Calculated properties

triclinic Na₂Mo₃Se₄ (space group P1̄) was studied in DFT (r2SCAN), where its net magnetization equals 0.00 μ_B/atom.
Within DFT (r2SCAN), rhombohedral Ta₂Si₃N₆ (space group R3̄m) is found to have a net magnetization of 0.00 μ_B/atom.
NiPd3Ge4 (space group P21/m) was studied in DFT (r2SCAN), where its net magnetization equals 0.00 μ_B/atom.
Within DFT (r2SCAN), orthorhombic Y₂NiN (space group Cmcm) is found to have a net magnetization of 0.00 μ_B/atom.
Within DFT (r2SCAN), cubic Fe₂In₂O₇ (space group Fd3̄m) is found to have a net magnetization of 0.00 μ_B/atom.
Within DFT (r2SCAN), rhombohedral FeZrN₂ (space group R3̄m) is found to have a net magnetization of 0.00 μ_B/atom.
Within DFT (r2SCAN), cubic Hf₃TaRu₄ (space group Im3̄m) is found to have a net magnetization of 0.00 μ_B/atom.
orthorhombic Rb₄TiNb₁₈O₄₉ (space group Immm) was studied in DFT (r2SCAN), where its net magnetization equals 0.00 μ_B/atom.
monoclinic Y₂PdGe₆ (space group C2/m) was studied in DFT (r2SCAN), where its net magnetization equals 0.00 μ_B/atom.
trigonal Sc₃PtIn₂ (space group P3̄m1) was studied in DFT (r2SCAN), where its net magnetization equals 0.00 μ_B/atom.
Within DFT (r2SCAN), rhombohedral CaPm₃₀PtN₃₀ (space group R3̄) (remark: 4f moments left out) is found to have a net magnetization of 0.00 μ_B/atom.
Within DFT (r2SCAN), tetragonal Li₄Zn₂GaNbS₈ (space group P4̄2m) is found to have a net magnetization of 0.00 μ_B/atom.
Within DFT (r2SCAN), triclinic Bi₇As₉O₂₄ (space group P1) is found to have a net magnetization of 0.00 μ_B/atom.
rhombohedral Mg₃Ti₄ReN₈ (space group R3̄m) was studied in DFT (r2SCAN), where its net magnetization equals 0.05 μ_B/atom.
Within DFT (r2SCAN), CrCo2Pd4 (space group C2/m) is found to have a net magnetization of 0.69 μ_B/atom.
InAl7Sb8 (space group Pmn21) was studied in r2SCAN+rVV10, where its net magnetization equals 0.00 μ_B/atom.
Within r2SCAN+rVV10, tetragonal GaGe₂As (space group I4̄2d) is found to have a net magnetization of 0.00 μ_B/atom.
Within DFT (r2SCAN), cubic Ti₄Zn₂O (space group Fd3̄m) is found to have a net magnetization of 0.00 μ_B/atom.
Th3Bi (space group P4/nmm) was studied in DFT (r2SCAN), where its net magnetization equals 0.00 μ_B/atom.
orthorhombic strontium hafnium oxide (space group Pnma) was studied in r2SCAN+rVV10, where its net magnetization equals 0.00 μ_B/atom.
Within r2SCAN+rVV10, tetragonal NaAlGe (space group P4/nmm) is found to have a net magnetization of 0.00 μ_B/atom.
monoclinic YZnF₅ (space group C2/c) was studied in DFT (r2SCAN), where its net magnetization equals 0.00 μ_B/atom.
rhombohedral CsNbWN₄ (space group R3̄m) was studied in r2SCAN+rVV10, where its net magnetization equals 0.00 μ_B/atom.
Within DFT (r2SCAN), orthorhombic Ce₂Si₃ (space group Imm2) is found to have a net magnetization of 0.00 μ_B/atom.
Within r2SCAN+rVV10, orthorhombic RbBa₂AsO (space group Pnma) is found to have a net magnetization of 0.00 μ_B/atom.
Within r2SCAN+rVV10, triclinic Cs₇MgTe₅F₂₃ (space group P1̄) is found to have a net magnetization of 0.00 μ_B/atom.
Within DFT-PBEsol, tetragonal Ac₃Co₂Ni₄B₆C₃ (space group I4/mmm) is found to have a net magnetization of 0.00 μ_B/atom.
trigonal Zr₂O (space group P3̄m1) was studied in DFT (r2SCAN), where its net magnetization equals 0.00 μ_B/atom.
Within DFT (r2SCAN), rhombohedral Fe₉Zn (space group R3̄m) is found to have a net magnetization of 2.34 μ_B/atom.
monoclinic Zr₂Ni₆Rh (space group C2/m) was studied in DFT (r2SCAN) (remark: the magnetic order is undecided), where its net magnetization equals 0.12 μ_B/atom.
Within hybrid DFT (HSE06), orthorhombic arsenic anhydride (space group Pnma) is found to have a net magnetization of 0.00 μ_B/atom.
Within DFT (r2SCAN), La12AlGe8Si3 (space group Amm2) is found to have a net magnetization of 0.00 μ_B/atom.